First-principles data

## La3BiO (space group #221)
the Boltzmann equation for a metal (on r2SCAN's electron-phonon coupling, with PBEsol's spin-orbit correction) results
mean free path of electrons at 300 K in r2SCAN, with any correction for spin-orbit coupling: 1.7 nm
phonon-limited resistivity at 300 K: 64.84 μΩ cm
resistivity at 300 K of a square wire 8 nm wide in r2SCAN, with any correction for spin-orbit coupling: 73.6 μΩ cm
Drude lifetime of the electrons at 300 K in r2SCAN, with any correction for spin-orbit coupling: 3.0 fs
ratio of the highest to the lowest resistivity by direction in r2SCAN, with any correction for spin-orbit coupling: 1.00
phonon-limited resistivity at 300 K along the best direction in r2SCAN, with any correction for spin-orbit coupling: 64.84 μΩ cm

## InAsTe3 (space group #11)
r2SCAN+rVV10 results
volume: 30 Å³/atom